With r2SCAN-D4//rev-vdW-DF2, we obtain for crystalline Mn(CO)4(NO) (molecular crystal, space group C2/c, 2 formula units per primitive cell) (remark: the same calculation in rev-vdW-DF2 missed its lab check on differences between like compounds; melting and decomposition are ignored; this method overstates metal-organics' vapor pressures, on average over tenfold; the crystal's bond lengths may be wrong, to judge by measurements) a log10 of the vapor pressure in Pa (-125 °C) of -4.7, a log10 of the vapor pressure in Pa (-75 °C) of 0.4, a log10 of the vapor pressure in Pa (-25 °C) of 3.4, a log10 of the vapor pressure in Pa (25 °C) of 5.3 and a sublimation temperature at a vapor pressure of 1 Torr of 225 K. Calculations on interstitial Si in β-Si3N4 [P63/m] (charge -1, spin 1/2, about Cs symmetry, nucleus: N with 4 Si at 1.80 to 2.08 Å, 2.08 Å from the atom with the most spin) with r2SCAN on HSE06 geometries (remark: in a test radical the isotropic part was over 25% off the all-electron value) yield an isotropic ¹⁴N hyperfine coupling a of 1.19 MHz and an axial ¹⁴N hyperfine coupling b (A∥ = a + 2b) of 0.63 MHz. Calculations on the reaction SiMe3(NMe2) → SiMe3* + NMe2* (SiMe3(NMe2) = (dimethylamino)trimethylsilane) on amorphous HfO2 with 6.7 × 10¹⁴ F atoms/cm² (1.19 nm² cell) with r2SCAN+rVV10 (remark: one patch of a glass that a learned potential made; the slab has a lower form) yield a length of the new Si-F bond in the product of 1.67 Å and a length of the new N-Hf bond in the product of 2.19 Å. Calculations on an In atom (neighbours O at 2.04, 2.04, 2.08 and 2.08 Å; nearest metal Zn at 3.22 Å; 2.37 Å from the defect) at an O vacancy (charge +2; the missing O was bonded to 4 In; nearest metals In at 2.2 Å, In at 2.4 Å, In at 2.4 Å, In at 2.4 Å and Zn at 3.6 Å) in a-InGaZnO (In:Ga:Zn = 5:1:3) with LAK on r2SCAN geometries (remark: such values missed their lab check, which had only other elements; a learned potential made the glass) yield a quadrupole coupling C_Q of ¹¹⁵In of 230 MHz and a field-gradient asymmetry η of 0.57. Calculations on CO adsorbed on Si-terminated NbSi2(10-12) with rev-vdW-DF2 yield a shortest bond from adsorbate C to surface Nb of 2.13 Å and a C-O bond length within the adsorbate of 1.16 Å. With optB88-vdW//rev-vdW-DF2, we obtain for the breakup of surface-bound SiBr2I into surface-bound SiBr2 and I fragments on (021)-oriented, Si-terminated C49 TiSi2 (crystal axes chosen so that a < c < b) (remark: not checked against measurements; the surface itself rearranges; a bond is so stretched that an adsorbate may be little more than its pieces) a reaction energy (each species adsorbed separately) of -0.60 eV. With ωB97M-V//r2SCAN+rVV10, we obtain for the reaction Al* + 3 F* + 2 SiBr4(g) → Al vacancy + AlFBr2(g) + 2 SiFBr3(g) at a top Al atom (originally bonded to 5 F) on non-crystalline AlF3 (1.39 nm² cell) (remark: r2SCAN+rVV10 missed its lab check on which materials etch; one site of one small amorphous model) an overall reaction energy per atom removed of 3.56 eV. Calculations on a nitrogen–aluminum divacancy in w-AlN (charge +3, spin 3/2, about Cs symmetry, nucleus: N with 4 Al at 1.89 Å, 2.88 Å from the atom with the most spin, mean of 2 alike) with DFT-HSE06 (remark: a state with opposed spins is lower; the ground state is unsure) yield an isotropic ¹⁴N hyperfine coupling a of 1.26 MHz, an axial ¹⁴N hyperfine coupling b (A∥ = a + 2b) of 0.87 MHz, a quadrupole coupling eQVzz/h of ¹⁴N of 0.21 MHz, a field-gradient asymmetry η of 0.51, a net spin on the atom (in its Voronoi cell) of 0.044 electrons and a net s spin on the atom (in its PAW sphere) of 0.002 electrons. Calculations on hydrogen interstitial (H_i) in amorphous In-Zn oxide with In:Zn = 1:1 (162-atom sample no. 6, Fermi level at the conduction band minimum, against ½H2) with DFT-HSE06 (remark: a learned potential made the glass; not checked against measurements; the trap may ionise in a larger cell) yield a formation energy at the most stable site (charge -1, as a hydroxyl beside two trapped electrons) of 0.04 eV. With DD-PBE0 on HSE06 geometries, we obtain for a vacancy on the Si sublattice in zinc-blende Si0.5Ge0.5 (an ordered alloy, charge -2, spin 1, about C3v symmetry, nucleus: Si with 4 Ge at 2.40 to 2.41 Å, 2.41 Å from the atom with the most spin, mean of 3 alike) (remark: the ground state is unsure; rough, as it's sensitive to the k-mesh; the isotropic part lacks core polarization) an isotropic ²⁹Si hyperfine coupling a of -4.09 MHz and an axial ²⁹Si hyperfine coupling b (A∥ = a + 2b) of -1.03 MHz. With DFT-r2SCAN, we obtain for Mo migration by the vacancy mechanism in Ta2C [P-3m1] (on Ta's site, paired with a vacancy of Ta) (remark: not checked against measurements) a solute-vacancy binding energy (positive if they attract) of 0.14 eV. With a collision-limit estimate on CCSD(T)//PBE0-D3(BJ), we obtain for the gas-phase reaction V(OH)4 → V(OH)3 + OH (remark: not checked against measurements; a large T1 diagnostic) a log10 of an upper bound on the high-pressure rate constant in s⁻¹ (200 °C) of -23.7, a log10 of an upper bound on the high-pressure rate constant in s⁻¹ (300 °C) of -16.2 and a log10 of an upper bound on the high-pressure rate constant in s⁻¹ (400 °C) of -11.0. With ωB97X-D3(BJ), we obtain for the gas-phase abstraction reaction of BBr3 with CH3 to give BBr2 and CH3Br a C-Br distance (new bond in the second product) of 1.93 Å, a C-Br Mayer bond order (new bond in the second product) of 1.00 and a Hirshfeld charge on the C in the second product of -0.10 e. With DFT-PBEsol, we obtain for a 5-atom Bi cluster on bare cubic TaN(100), distorted (lowest flat-lying form) (remark: a soft, vacancy-free slab, unlike the real crystal) a shortest Bi-Bi distance within the cluster of 2.98 Å, a shortest distance to a surface Ta atom of 2.87 Å, a net Bader charge on the cluster of -0.88 e, a net Hirshfeld spin moment on the cluster of 0.0 μB and an adhesion energy against the free cluster frozen in this shape (positive if bound) of 8.11 eV. Calculations on an O vacancy that has trapped two H in amorphous In–Ga–Zn oxide of composition In:Ga:Zn = 1:3:6 (mean over sites) with DD-PBE0 + transition-state theory with r2SCAN prefactors (remark: a learned potential made the glass; not checked against measurements) yield a log10 of the lowest-barrier hop's rate per second (charge 0, from two H on metals to one H on metal and a hydroxyl, at 100 °C) of -2.4, a log10 of the lowest-barrier hop's rate per second (charge 0, from two H on metals to one H on metal and a hydroxyl, at 250 °C) of 2.0 and a log10 of the lowest-barrier hop's rate per second (charge 0, from two H on metals to one H on metal and a hydroxyl, at 400 °C) of 4.5. Calculations on the gas-phase DEA reaction SnH2Br + e⁻ → SnH2 + Br⁻ with PBE0-D3(BJ)//ωB97X-D3(BJ) (remark: not checked against measurements) yield a thermochemical threshold energy at 0 K of -0.83 eV. With optB88-vdW//rev-vdW-DF2, we obtain for RuH(PF2)* dissociation into RuH* and PF2* on Ru(0001) (remark: this method puts whole depositions too far uphill) a reaction energy (each species adsorbed separately) of 0.14 eV. With RPBE on rescaled r2SCAN geometries, we obtain for a free-standing (100) slab, 0.72 nm thick, of NiAl [Pm-3m] (5 atomic layers, both faces Al-terminated, with 6.1 O atoms/nm² adsorbed in an ordered layer on the top face, 300 K, current along [011]) (remark: not checked against measurements) a ballistic conductance per width of 8.35 G₀/nm, a ballistic conductance per cross-sectional area of 0.888 ×10¹⁵ S/m², a ratio to the bulk's ballistic conductance per area of 0.890 and a ratio to the bulk's conductivity (at the same constant relaxation time) of 0.654. With HSE06-D3//r2SCAN+rVV10, we obtain for H2O on the bare, symmetric-dimer (2×1)-reconstructed diamond(100) surface (coverage 0.99 per nm², intact) (remark: the same calculation in r2SCAN+rVV10 missed its lab check; at best metastable, as a reacted form is lower in r2SCAN+rVV10) an adsorption energy (negative if bound) of -0.21 eV. Calculations on ruthenium-terminated CsCl-type RuAl(100) with an atomically flat, uncontaminated surface (primitive surface cell) with PBEsol + Boltzmann transport (remark: the same calculation in r2SCAN missed its lab check on pure metals) yield a diffuseness 1 - p of electron scattering (share of drift momentum lost, 0 if specular) of 0.040, an added resistivity times thickness per surface of a thick film of 0.34 μΩ cm nm, a diffuseness 1 - p of electron scattering (share of drift momentum lost, 0 if specular) (before relaxation) of 0.022 and an added resistivity times thickness per surface of a thick film (if it were fully diffuse) of 8.45 μΩ cm nm. With r2SCAN on r2SCAN+rVV10 geometries, we obtain for a C atom (in C5H13O2Si; bonded to 2 H, C and Si) of the adsorbed product of the step O-H* + Si(nPr)(OMe)3 → O-Si(nPr)(OMe)2* + MeOH on amorphous SiO2 with 4.1 OH per nm² (coverage 0.69 per nm²) (remark: one small patch, and a learned potential made the glass; the surface is metastable, as it has a lower form; the product may have lower forms) a Bader charge of C (ground state) of -0.75 e, a Bader charge of C (with the core hole, counting its charge) of -1.40 e and an adsorbate's gain of Bader electrons with the core hole (which overstates the charge transfer) of 0.08. Calculations on a single Cu adatom on Cu(100) with Mn in a quarter of its top layer with transition-state theory on PBEsol (remark: not checked against measurements; the added element's arrangement is assumed; the prefactor is assumed, and may be tenfold off) yield a rate per path of exchange with a surface atom (25 °C) of 0.00049 s⁻¹, a rate per path of exchange with a surface atom (100 °C) of 0.76 s⁻¹, a rate per path of exchange with a surface atom (250 °C) of 3400 s⁻¹ and a rate per path of exchange with a surface atom (400 °C) of 350000 s⁻¹. Calculations on an In atom (bonded to 6 O; 3.42 Å from the defect) at interstitial H (charge -1; as a hydroxyl; nearest metals In at 2.7 Å, In at 2.8 Å, In at 2.9 Å, Ga at 2.9 Å and Zn at 3.1 Å) in amorphous In-Ga-Zn oxide (In:Ga:Zn = 3:1:1) with HSE06 on r2SCAN geometries (remark: such values missed their lab check, which had only other elements; a learned potential made the glass; it may ionize in a larger cell; metals trap two of the electrons, and in HSE06 such forms are almost never as stable as charge +1; includes a lasting rearrangement of the glass) yield a quadrupole coupling C_Q of ¹¹⁵In of -152 MHz. Calculations on slip by 1/6[11-2] on (111) in Pd [Fm-3m] (under 2% compressive biaxial strain in the plane) with PBEsol on r2SCAN geometries (remark: not checked against measurements) yield a unstable stacking fault energy (relaxed only along the normal) of 218 mJ/m² and a fault energy after the whole slip (relaxed only along the normal) of 144 mJ/m².